{"compound": "ordered Sn0.5Ge0.25Si0.25", "space_group": "Pm", "system": "-3% strain along [001], no Poisson relaxation", "method": "LDA", "strain energy per atom [meV atom⁻¹]": 9.458, "σ (uniaxial, tension positive) [GPa]": -3.760}
{"compound": "rock-salt TaC", "space_group": "Fm-3m", "method": "r²SCAN", "remark": "without LO-TO splitting", "ω_max(Γ) [cm-1]": 542}
{"compound": "tin cadmium oxide (SnCdO2)", "space_group": "P4mm", "system": "keeping the SnZnO2 lattice", "method": "LDA", "theoretical band gap [eV]": 0.27}
{"compound": "indium gallium phosphide (InGa5P6)", "space_group": "Cm", "method": "LDA", "CBM effective mass [m_e]": 0.09}
{"compound": "Ni3Pt3GeSi5", "space_group": "Pm", "system": "+3.6% shear, axes [010] and [001]", "method": "vdW-DF-cx", "remark": "doubtful", "density of states N(E) averaged over approximately EF ± 0.4 eV [states/eV per atom]": 0.270}
{"compound": "InAlGaB5N8", "space_group": "Pm", "method": "PBEsol", "remark": "doubtful", "mh* (harmonic average over directions) [m_e]": 0.989}
{"compound": "B1 CaTe", "system": "uniaxial strain ∥ [001]: +1%", "method": "PET-MAD-S 1.6 (machine-learned potential)", "remark": "without LO-TO splitting", "ω_max(Γ) [cm-1]": 160}
{"compound": "intermetallic Rh6PtNi", "space_group": "P-6m2", "system": "keeping the Co6PtNi lattice", "method": "PBEsol", "theoretical band gap [eV]": 0.00}